Simulation summary

With transition-state theory on HSE06-D3(BJ)//r2SCAN+rVV10, we obtain for the reaction O-H* + Ru(PhEt)(Et-chd) → O-Ru(PhEt)(Et-chd·H)* (Ru(PhEt)(Et-chd) = (1-ethyl-1,4-cyclohexadiene)(ethylbenzene)ruthenium) on α-cristobalite SiO2(101) with 4.9 single silanols per nm² (1.63 nm² cell, gas at 10 Pa) (remark: r2SCAN+rVV10 missed its lab check on sticking probabilities; a lower path may exist; the product can fall back, so it assumes a further step that takes 1 s) a log10 of the net turnover frequency in s⁻¹ at 150 °C, neglecting competing reactions of -11.8, a log10 of the net turnover frequency in s⁻¹ at 250 °C, neglecting competing reactions of -12.6, a log10 of the net turnover frequency in s⁻¹ at 350 °C, neglecting competing reactions of -13.1 and a log10 of the net turnover frequency in s⁻¹ at 450 °C, neglecting competing reactions of -13.4.
With transition-state theory on HSE06-D3(BJ)//r2SCAN+rVV10, we obtain for the reaction N-H* + MoCl5 → N-MoCl4* + HCl at a full inhibitor layer of phenol (bound by phenol → C6H5O* + H*; 1.7 per nm²), less one molecule per cell, on a-Si3N4 surface bearing 4.3 NH2 groups and 4.3 NH groups per nm² (1.16 nm² supercell, gas pressure 10 Pa) (remark: not checked against measurements; its edge-sharing tetrahedra may be unusually reactive; its electronic state is in doubt; one patch of a glass that a learned potential made; the slab has a lower form; with estimated vibrations) a log10 of the net turnover frequency in s⁻¹ at 250 °C, neglecting competing reactions of 4.1, a log10 of the net turnover frequency in s⁻¹ at 400 °C, neglecting competing reactions of 4.1 and a log10 of the net turnover frequency in s⁻¹ at 550 °C, neglecting competing reactions of 3.9.
Calculations on the reaction Ru(tmm)(CO)3 → Ru(tmm)(CO)2* + CO* (Ru(tmm)(CO)3 = tricarbonyl(trimethylenemethane)ruthenium) at a full inhibitor layer of 1,3-diisopropylimidazol-2-ylidene (bound by IiPr → C9H15N2* + ½ H2; 1.9 per nm²) on Ru(0001) (clean surface) (1.57 nm² supercell, gas pressure 10 Pa) with transition-state theory on r2SCAN+rVV10 (remark: not checked against measurements; a higher saddle may lie on the way; a spectator ligand has slipped on or left its metal; from a constrained structure, not a true saddle; the inhibitors move aside, over an unknown barrier; the product can fall back, so it assumes a further step that takes 1 s; with estimated vibrations) yield a log10 of the net turnover frequency in s⁻¹ at 150 °C, neglecting competing reactions of -13.9, a log10 of the net turnover frequency in s⁻¹ at 250 °C, neglecting competing reactions of -12.3 and a log10 of the net turnover frequency in s⁻¹ at 350 °C, neglecting competing reactions of -12.5.
With transition-state theory on ωB97M-V//r2SCAN+rVV10, we obtain for the reaction Ru(cymene)(chd·H)* + H2 → Ru(chd·H)(H2)* + cymene (with the co-reactant's H-H bond parted) on non-crystalline HfO2 (OH coverage 6.7 nm⁻²) carrying the adduct of O-H* + Ru(cymene)(chd) → O-Ru(cymene)(chd·H)* (1.19 nm² supercell, gas pressure 10 Pa) (remark: not checked against measurements; a lower path may exist; a structure isn't fully relaxed; crowded by its periodic images; one patch of a glass that a learned potential made; the saddle may be that of another motion; with estimated vibrations) a log10 of the net turnover frequency in s⁻¹ at 150 °C, neglecting competing reactions of -11.3, a log10 of the net turnover frequency in s⁻¹ at 250 °C, neglecting competing reactions of -8.4, a log10 of the net turnover frequency in s⁻¹ at 350 °C, neglecting competing reactions of -6.4 and a log10 of the net turnover frequency in s⁻¹ at 450 °C, neglecting competing reactions of -4.9.